| Compound | System | Functional | Bond length from La to the ligand's phosphoryl O [Å] | Distance from La to the nearest coordinated water oxygen [Å] | Longest La–O(aqua) distance [Å] |
|---|---|---|---|---|---|
| [La(H2PO4)(H2O)8]2+ in water | tricapped trigonal prismatic, singlet, ligand bound by 1 phosphoryl O, protonated at phosphoryl O ×2; ligand, in any protonation state: phosphate | B3LYP-D4/C-PCM with no outer waters | 2.538 | 2.654 | 2.697 |